With AM05, we obtain for monoclinic MnCoNi10 (C2/m, monoclinic) (remark: doubtful: it includes the strain energy of another functional's geometry) an energy relative to the composition-weighted average of MnNi5 and CoNi5 in their Cmmm forms of -3.109 meV per atom.